{"compound": "NbMo3Ga3", "space_group": "P-6m2", "method": "r2SCAN+rVV10", "crystal density [g/cc]": 9.29, "energy above the convex hull of competing phases [meV/atom]": 187, "cohesive energy [eV per atom]": 4.93, "Fermi-level density of states [per eV per atom]": 0.59}
{"compound": "Sn2Au4Cs", "space_group": "Cmme", "method": "DFT-r2SCAN", "crystal density [g/cc]": 9.22, "cohesive energy [eV per atom]": 3.14, "Fermi-level density of states [per eV per atom]": 0.46}
{"compound": "TlFr4IBr4", "space_group": "Cmcm", "method": "r2SCAN+rVV10", "crystal density [g/cc]": 6.32, "energy above the convex hull of competing phases [meV/atom]": 13}
{"compound": "Ba2CrRuO6", "space_group": "R-3m", "method": "DFT-r2SCAN", "crystal density [g/cc]": 6.57, "energy above the convex hull of competing phases [meV/atom]": 12, "cohesive energy [eV per atom]": 5.49}
{"compound": "Ni2SiS4", "space_group": "P4/nmm", "method": "r2SCAN+rVV10", "crystal density [g/cc]": 3.22, "energy above the convex hull of competing phases [meV/atom]": 205, "cohesive energy [eV per atom]": 4.27}
{"compound": "Cr3Cs4Cl12", "space_group": "Cm", "method": "r2SCAN+U", "crystal density [g/cc]": 3.41, "energy above the convex hull of competing phases [meV/atom]": 25}
{"compound": "P2-type Mg2K2TeO6", "method": "r2SCAN+rVV10", "crystal density [g/cc]": 3.94, "energy above the convex hull of competing phases [meV/atom]": 15, "cohesive energy [eV per atom]": 4.42}
{"compound": "In2Pt2O7", "space_group": "Fd-3m", "method": "DFT-r2SCAN", "crystal density [g/cc]": 9.74, "energy above the convex hull of competing phases [meV/atom]": -113, "cohesive energy [eV per atom]": 4.57}
{"compound": "GaYBa2Po5", "space_group": "Cmc2_1", "method": "DFT-r2SCAN", "crystal density [g/cc]": 7.03, "cohesive energy [eV per atom]": 3.73}
{"compound": "MoSr3O6", "space_group": "R-3", "method": "DFT-r2SCAN", "crystal density [g/cc]": 4.74, "energy above the convex hull of competing phases [meV/atom]": 27, "cohesive energy [eV per atom]": 5.65}
{"compound": "CoHgK2F6", "space_group": "C2/m", "method": "DFT-r2SCAN", "crystal density [g/cc]": 4.90, "energy above the convex hull of competing phases [meV/atom]": 44, "cohesive energy [eV per atom]": 3.60}
{"compound": "NbTe2I2", "space_group": "P-1", "method": "r2SCAN+rVV10", "crystal density [g/cc]": 5.97, "energy above the convex hull of competing phases [meV/atom]": 23, "cohesive energy [eV per atom]": 3.41}
{"compound": "carbon (C)", "space_group": "Fmmm", "experimental value": "C (graphite, P63/mmc): density 2.26 g/cm³ (298 K)", "method": "r2SCAN+D3", "crystal density [g/cc]": 2.24, "energy above the convex hull of competing phases [meV/atom]": 2, "Fermi-level density of states [per eV per atom]": 0.01}
{"compound": "Ni2Y2Ge", "space_group": "Immm", "method": "DFT-r2SCAN", "crystal density [g/cc]": 6.73, "energy above the convex hull of competing phases [meV/atom]": 52, "cohesive energy [eV per atom]": 4.91, "Fermi-level density of states [per eV per atom]": 0.65}
{"compound": "PdPbBr6", "space_group": "P4_2/m", "method": "r2SCAN+rVV10", "crystal density [g/cc]": 5.56, "energy above the convex hull of competing phases [meV/atom]": -17, "cohesive energy [eV per atom]": 2.64}
{"compound": "AlPt3Mg2", "space_group": "P4/mmm", "method": "DFT-PBE", "crystal density [g/cc]": 11.77, "energy above the convex hull of competing phases [meV/atom]": -10, "cohesive energy [eV per atom]": 4.76, "Fermi-level density of states [per eV per atom]": 0.30}
{"compound": "LiNa5O3", "space_group": "Amm2", "method": "DFT-PBE", "crystal density [g/cc]": 2.48, "energy above the convex hull of competing phases [meV/atom]": 86, "cohesive energy [eV per atom]": 3.04}
{"compound": "TiKrCl3", "space_group": "P6_3/mmc", "method": "DFT-r2SCAN", "crystal density [g/cc]": 2.50, "energy above the convex hull of competing phases [meV/atom]": 5, "cohesive energy [eV per atom]": 3.26}
{"compound": "Al2SnTe4", "space_group": "P4/n", "method": "r2SCAN+rVV10", "crystal density [g/cc]": 5.10, "cohesive energy [eV per atom]": 3.42}
{"compound": "HgZrTe2", "space_group": "P63/mmc", "method": "DFT-r2SCAN", "crystal density [g/cc]": 6.92, "energy above the convex hull of competing phases [meV/atom]": 31, "cohesive energy [eV per atom]": 3.44, "Fermi-level density of states [per eV per atom]": 0.14}
{"compound": "beta-thorium(IV) chloride", "experimental value": "density 4.59 g/cm³ (tetragonal), cohesive energy 4.75 eV per atom (heats of formation)", "method": "DFT-PBE", "crystal density [g/cc]": 4.36, "energy above the convex hull of competing phases [meV/atom]": 14, "cohesive energy [eV per atom]": 4.61}
{"compound": "lanthanum orthoferrite (LaFeO3)", "space_group": "Im-3", "experimental value": "LaFeO3 (orthorhombic, Pnma): density 6.63 g/cm³", "method": "r2SCAN+U", "crystal density [g/cc]": 6.63, "energy above the convex hull of competing phases [meV/atom]": 35}
{"compound": "Fe4CoLiO8", "space_group": "R3m", "method": "DFT-r2SCAN", "crystal density [g/cc]": 5.05, "cohesive energy [eV per atom]": 4.86}
{"compound": "GaAgCs2F6", "space_group": "Fm-3m", "method": "r2SCAN+rVV10", "crystal density [g/cc]": 5.57, "energy above the convex hull of competing phases [meV/atom]": -50, "cohesive energy [eV per atom]": 4.06}
{"compound": "LaCs3Sb2", "space_group": "Ibam", "method": "r2SCAN+rVV10", "crystal density [g/cc]": 4.16, "energy above the convex hull of competing phases [meV/atom]": 67, "cohesive energy [eV per atom]": 2.85}
{"compound": "Ni2Co2CaB4", "space_group": "P4_2mc", "system": "spin-unpolarized", "method": "DFT-r2SCAN", "crystal density [g/cc]": 6.12, "cohesive energy [eV per atom]": 5.37, "Fermi-level density of states [per eV per atom]": 0.459}
{"compound": "Fe4SrSb12", "space_group": "Im-3", "method": "DFT-r2SCAN", "crystal density [g/cc]": 7.50, "energy above the convex hull of competing phases [meV/atom]": 41, "cohesive energy [eV per atom]": 3.10, "Fermi-level density of states [per eV per atom]": 0.27}
{"compound": "PdRbCsI4", "space_group": "I-4m2", "method": "r2SCAN+rVV10", "crystal density [g/cc]": 4.23, "energy above the convex hull of competing phases [meV/atom]": 33, "cohesive energy [eV per atom]": 2.78}
{"compound": "Ni3Li", "space_group": "Pm-3m", "method": "DFT-r2SCAN", "crystal density [g/cc]": 7.22, "energy above the convex hull of competing phases [meV/atom]": 70, "cohesive energy [eV per atom]": 3.81, "Fermi-level density of states [per eV per atom]": 0.60}
{"compound": "Zn3LuCsSe5", "space_group": "R3m", "method": "DFT-r2SCAN", "crystal density [g/cc]": 5.72, "energy above the convex hull of competing phases [meV/atom]": 46, "cohesive energy [eV per atom]": 3.47}
{"compound": "Mg2PtAgIn2", "space_group": "F222", "method": "DFT-PBE", "crystal density [g/cc]": 7.73, "energy above the convex hull of competing phases [meV/atom]": 65, "cohesive energy [eV per atom]": 2.93, "Fermi-level density of states [per eV per atom]": 0.38}
{"compound": "ReV2O6", "space_group": "P4_2/mnm", "method": "DFT-r2SCAN", "crystal density [g/cc]": 6.86, "energy above the convex hull of competing phases [meV/atom]": 15, "cohesive energy [eV per atom]": 6.07, "Fermi-level density of states [per eV per atom]": 0.34}